First-principles data

DFT-r2SCAN gives Ca2GeTe3 in Immm a V/N of 30.8 A^3/atom.
PET-MAD-S 1.6 (machine-learned potential) predicts that La2Mo2C3 in C2/m has a V/N of 16.6 A^3/atom.
DFT-r2SCAN predicts that Nb2CrMn in Fm-3m has a V/N of 14.4 A^3/atom.
DFT-r2SCAN predicts that Sr2Pd6Sn in C2/m has a V/N of 20.1 A^3/atom.
DFT-PBEsol predicts that Ca2Co3O5 in Cmmm has a V/N of 11.2 A^3/atom.
DFT-PBEsol gives Au3Cu3Ga in P63/m a V/N of 14.4 A^3/atom.
DFT-r2SCAN predicts that AgCdHgAlTe4 in I-4 has a V/N of 33.0 A^3/atom.
PET-OMat-S (machine-learned potential) predicts that Rb2HgGeSe4 in I-4 has a V/N of 34.2 A^3/atom.
MACE-MPA-0 (machine-learned potential) gives H2V2O5 in C2/m a V/N of 10.1 A^3/atom.
DFT-PBEsol predicts that La6PtSe5 in C2/m has a V/N of 27.3 A^3/atom.
SevenNet-0 (machine-learned potential) gives Ti3VMo4Pd4 in I4mm a V/N of 15.5 A^3/atom.
r²SCAN+rVV10 gives MoVPtWSe8 in P2 a V/N of 21.4 A^3/atom.